HSE06 gives the complex formed by Ti substituting for Hf and Si substituting for Hf in polar orthorhombic HfO2 (space group Pca21, no. 29) (charge +1, spin 1/2, about C1 symmetry, nucleus: O with 1 Si at 1.83 Å and 2 Hf at 2.47 to 2.58 Å, with the most spin) (remark: a lower, rearranged state exists; the electron may be partly the host's own) a p-orbital spin population in the atom's PAW sphere of 0.617 electrons.